amorphous In-Zn-O with In:Zn = 5:1, In atom (neighbours O at 2.01, 2.07 and 2.17 Å; nearest metal Zn at 3.36 Å; 1.79 Å from the defect) with the most spin in its sphere at an O vacancy (charge +1; the missing O was bonded to 3 In; nearest metals In at 1.8 Å, In at 2.0 Å, In at 2.2 Å, In at 3.6 Å and In at 3.6 Å)
functional: LAK on r2SCAN geometries
remark: not checked against measurements; a learned potential made the glass; the isotropic part lacks core polarization; this form is never the stable one in HSE06
isotropic ¹¹⁵In HFCC: 2628 MHz
smallest-magnitude principal value of the ¹¹⁵In hyperfine tensor: 2535 MHz
intermediate-magnitude principal value of the ¹¹⁵In hyperfine tensor: 2536 MHz
principal value of A(¹¹⁵In) with the largest magnitude: 2813 MHz